HoPt₃ in Pm-3m, #221 | r²SCAN | shear modulus 80 GPa | Young's modulus 212 GPa
wurtzite AlP in P6₃mc, #186 | DD-r2SCANH | excess of the least direct gap over the band gap by DD-r2SCANH 0.65 eV
Ta₃Ru₈Al₅(210) surface in Pm-3m, #221 | r²SCAN | surface energy 3.06 J/m²
Ba₇Bi₂Te₄(11-1) surface in P1, #1 | r2SCAN+rVV10 | surface energy 0.49 J/m²
LiZn₆AlO₈ in Pmn2₁, #31 | r2SCAN+rVV10 | net magnetic moment 0.00 μB per atom
InSe in Pnnm, carriers: holes | HSE06 with spin-orbit coupling where it matters, at 300 K | density-of-states mass of the holes in HSE06 0.99 mₑ
Ta₈CuSe₂ in P-4m2, #115 | r²SCAN | density 14.03 g/cm³ | energy above competing phases 158 meV/atom | cohesive energy 6.74 eV/atom | states at Fermi level 0.78 per eV per atom
Na₃Sr₂GaAs₂Te₂ in Ibam, #72 | HSE06 | calculated least direct gap 1.88 eV | calculated band gap with spin-orbit coupling 1.69 eV